DFT results

Calculations on magnesium orthogermanate in P$\bar{3}$m1 with DFT-PBEsol yield an elastic stiffness constant C$_{33}$ of 321.7 GPa, an elastic stiffness constant C$_{44}$ of 62.86 GPa, a frequency of the highest optical mode at Γ in the computed cell of 776.5 cm-1, a Hill-averaged Poisson ratio of 0.266, a longitudinal wave velocity of the polycrystalline aggregate of 7.035 km/s and a polycrystalline transverse sound velocity of 3.973 km/s. Measurements on Mg2GeO4 (olivine structure, Pnma) find a longitudinal speed of sound of 7.31 km/s (polycrystal, bulk density 4.038 g/cm3) and a transverse speed of sound of 4.22 km/s (polycrystal, bulk density 3.97 g/cm3). With HSE06+D3(BJ), we obtain for TiAs$_2$O$_6$Cl$_2$ in P$\bar{3}$ an elastic stiffness constant C$_{33}$ of 16.32 GPa, an elastic stiffness constant C$_{44}$ of 8.82 GPa and a Hill-averaged Poisson ratio of 0.114. Calculations on Cs$_2$AlBr$_5$ in P4/mmm with PBEsol+D3(BJ) yield an elastic stiffness constant C$_{33}$ of 50.54 GPa, an elastic stiffness constant C$_{44}$ of 11.31 GPa, a Hill-averaged Poisson ratio of 0.264, a longitudinal wave velocity of the polycrystalline aggregate of 2.712 km/s, a polycrystalline transverse sound velocity of 1.537 km/s and an elastic Debye temperature θ$_D$ of 157.1 K. Calculations on Cu2ScGaS4 in I-4 with DFT-PBEsol yield an elastic stiffness constant C$_{33}$ of 111.7 GPa, an elastic stiffness constant C$_{44}$ of 23.60 GPa, a Hill-averaged Poisson ratio of 0.389, a longitudinal wave velocity of the polycrystalline aggregate of 5.256 km/s, a polycrystalline transverse sound velocity of 2.239 km/s and an elastic Debye temperature θ$_D$ of 281.1 K. With DFT-PBEsol, we obtain for SrAgLaIn in P4mm an elastic stiffness constant C$_{33}$ of 54.34 GPa, an elastic stiffness constant C$_{44}$ of 25.70 GPa, a polarization-averaged intraband plasma energy of 3.048 eV, a ħω_p,ab of 3.400 eV, a Drude plasma energy ħω_p along the c axis of 2.182 eV and a ⟨ρλ⟩ (orientational average) of 19.07 10⁻¹⁶ Ω m². Calculations on Zr$_2$CrN in P$\bar{3}$m1 with DFT-PBEsol yield an elastic stiffness constant C$_{33}$ of 228.3 GPa, an elastic stiffness constant C$_{44}$ of 62.10 GPa, a frequency of the highest optical mode at Γ in the computed cell of 512.7 cm-1, a largest on-site spin moment of 2.377 μB, a Hill-averaged Poisson ratio of 0.243 and a longitudinal wave velocity of the polycrystalline aggregate of 5.884 km/s. With DFT-PBEsol, we obtain for Mg$_2$ZrCu in I4/mmm an elastic stiffness constant C$_{33}$ of 98.07 GPa, an elastic stiffness constant C$_{44}$ of 56.77 GPa, a Hill-averaged Poisson ratio of 0.256, a longitudinal wave velocity of the polycrystalline aggregate of 5.337 km/s, a polycrystalline transverse sound velocity of 3.057 km/s and an elastic Debye temperature θ$_D$ of 380.5 K. With DFT-HSE06, we obtain for LaAuMgSb$_2$ in P3m1 an elastic stiffness constant C$_{33}$ of 68.18 GPa, an elastic stiffness constant C$_{44}$ of 12.24 GPa, a Hill-averaged Poisson ratio of 0.312, a longitudinal wave velocity of the polycrystalline aggregate of 3.520 km/s, a polycrystalline transverse sound velocity of 1.840 km/s and an elastic Debye temperature θ$_D$ of 197.5 K. With DFT-PBEsol, we obtain for Au$_6$Pd in P4/mmm an elastic stiffness constant C$_{33}$ of 185.9 GPa, an elastic stiffness constant C$_{44}$ of 52.93 GPa, a Hill-averaged Poisson ratio of 0.392, a longitudinal wave velocity of the polycrystalline aggregate of 3.449 km/s, a polycrystalline transverse sound velocity of 1.455 km/s and an elastic Debye temperature θ$_D$ of 187.2 K. With DFT-PBEsol, we obtain for LiMgTeI in R3m an elastic stiffness constant C$_{33}$ of 33.16 GPa, an elastic stiffness constant C$_{44}$ of 5.96 GPa, a Hill-averaged Poisson ratio of 0.353, a longitudinal wave velocity of the polycrystalline aggregate of 3.062 km/s, a polycrystalline transverse sound velocity of 1.458 km/s and an elastic Debye temperature θ$_D$ of 152.6 K. With DFT-PBEsol, we obtain for SrAuSi in P6$_3$/mmc an elastic stiffness constant C$_{33}$ of 82.61 GPa, an elastic stiffness constant C$_{44}$ of 30.22 GPa, a Hill-averaged Poisson ratio of 0.294, a longitudinal wave velocity of the polycrystalline aggregate of 3.957 km/s, a polycrystalline transverse sound velocity of 2.138 km/s and an elastic Debye temperature θ$_D$ of 246.3 K. Calculations on Na$_2$Li$_2$SSe in P4mm with DFT-PBEsol yield an elastic stiffness constant C$_{33}$ of 61.25 GPa, an elastic stiffness constant C$_{44}$ of 22.66 GPa, a Hill-averaged Poisson ratio of 0.229, a longitudinal wave velocity of the polycrystalline aggregate of 5.024 km/s, a polycrystalline transverse sound velocity of 2.979 km/s and an elastic Debye temperature θ$_D$ of 372.1 K. Calculations on Cu2CdTiS4 in I-42m with AM05 yield an elastic stiffness constant C$_{33}$ of 91.63 GPa, an elastic stiffness constant C$_{44}$ of 19.00 GPa, a Hill-averaged Poisson ratio of 0.395, a longitudinal wave velocity of the polycrystalline aggregate of 4.825 km/s, a polycrystalline transverse sound velocity of 2.012 km/s and an elastic Debye temperature θ$_D$ of 250.2 K. With DFT-PBEsol, we obtain for LaPtGe3 in I4mm an elastic stiffness constant C$_{33}$ of 156.1 GPa, an elastic stiffness constant C$_{44}$ of 44.20 GPa, a polarization-averaged intraband plasma energy of 4.569 eV, a ħω_p,ab of 5.187 eV, a Drude plasma energy ħω_p along the c axis of 2.973 eV and a ⟨ρλ⟩ (orientational average) of 19.22 10⁻¹⁶ Ω m². Calculations on Nb2RuNiSn2 in I-42d with DFT-PBEsol yield an elastic stiffness constant C$_{33}$ of 267.9 GPa, an elastic stiffness constant C$_{44}$ of 68.54 GPa, a Hill-averaged Poisson ratio of 0.311, a longitudinal wave velocity of the polycrystalline aggregate of 5.461 km/s, a polycrystalline transverse sound velocity of 2.860 km/s and an elastic Debye temperature θ$_D$ of 361.0 K. Calculations on Zr$_8$Co$_2$NiPt in P422 with DFT-PBEsol yield an elastic stiffness constant C$_{33}$ of 183.5 GPa, an elastic stiffness constant C$_{44}$ of 29.61 GPa, a Hill-averaged Poisson ratio of 0.400, a longitudinal wave velocity of the polycrystalline aggregate of 4.560 km/s, a polycrystalline transverse sound velocity of 1.866 km/s and an elastic Debye temperature θ$_D$ of 239.2 K. Calculations on Nb$_2$Si in I4/mcm with DFT-r2SCAN yield an elastic stiffness constant C$_{33}$ of 295.4 GPa, an elastic stiffness constant C$_{44}$ of 123.8 GPa, a Hill-averaged Poisson ratio of 0.281, a longitudinal wave velocity of the polycrystalline aggregate of 6.829 km/s, a polycrystalline transverse sound velocity of 3.772 km/s and an elastic Debye temperature θ$_D$ of 493.9 K. Calculations on Na$_2$BaSnCl$_6$ in R3 with B3LYP+SOC yield an elastic stiffness constant C$_{33}$ of 21.00 GPa, an elastic stiffness constant C$_{44}$ of 8.80 GPa, a Hill-averaged Poisson ratio of 0.311, a longitudinal wave velocity of the polycrystalline aggregate of 3.109 km/s, a polycrystalline transverse sound velocity of 1.627 km/s and an elastic Debye temperature θ$_D$ of 172.2 K. With DFT-PBEsol, we obtain for ZrCu$_2$Ge in P6$_3$/mmc an elastic stiffness constant C$_{33}$ of 243.2 GPa, an elastic stiffness constant C$_{44}$ of 70.96 GPa, a Hill-averaged Poisson ratio of 0.337, a longitudinal wave velocity of the polycrystalline aggregate of 5.181 km/s, a polycrystalline transverse sound velocity of 2.568 km/s and an elastic Debye temperature θ$_D$ of 349.1 K. With DFT-PBEsol, we obtain for MgCd2Zn2O5 in R3m an elastic stiffness constant C$_{33}$ of 212.8 GPa, an elastic stiffness constant C$_{44}$ of 20.84 GPa, a Hill-averaged Poisson ratio of 0.388, a longitudinal wave velocity of the polycrystalline aggregate of 5.223 km/s, a polycrystalline transverse sound velocity of 2.234 km/s and an elastic Debye temperature θ$_D$ of 316.5 K. Calculations on Na5PS in P4/mmm with SOGGA yield an elastic stiffness constant C$_{33}$ of 43.34 GPa, an elastic stiffness constant C$_{44}$ of 26.05 GPa, a Hill-averaged Poisson ratio of 0.224, a longitudinal wave velocity of the polycrystalline aggregate of 5.326 km/s, a polycrystalline transverse sound velocity of 3.176 km/s and an elastic Debye temperature θ$_D$ of 375.4 K. Calculations on Rb$_4$BeP$_2$ in R$\bar{3}$m with DFT-PBEsol yield an elastic stiffness constant C$_{33}$ of 41.47 GPa, an elastic stiffness constant C$_{44}$ of 4.70 GPa, a Hill-averaged Poisson ratio of 0.300, a longitudinal wave velocity of the polycrystalline aggregate of 3.122 km/s, a polycrystalline transverse sound velocity of 1.670 km/s and an elastic Debye temperature θ$_D$ of 169.9 K. With HSE06+D3(BJ), we obtain for YBi$_3$Se$_4$F$_4$ in P3m1 an elastic stiffness constant C$_{33}$ of 28.85 GPa, an elastic stiffness constant C$_{44}$ of 24.41 GPa, a frequency of the highest optical mode at Γ in the computed cell of 387.6 cm-1, a mixing energy relative to BiSeF and YSeF in the P3m1 structure of -16.11 meV atom⁻¹, a Hill-averaged Poisson ratio of 0.266 and a longitudinal wave velocity of the polycrystalline aggregate of 3.103 km/s. Calculations on Sc$_3$Pt$_2$In in P4/mmm with DFT-HSE06 yield an elastic stiffness constant C$_{33}$ of 112.0 GPa, an elastic stiffness constant C$_{44}$ of 61.24 GPa, a Hill-averaged Poisson ratio of 0.307, a longitudinal wave velocity of the polycrystalline aggregate of 4.248 km/s, a polycrystalline transverse sound velocity of 2.242 km/s and an elastic Debye temperature θ$_D$ of 277.6 K.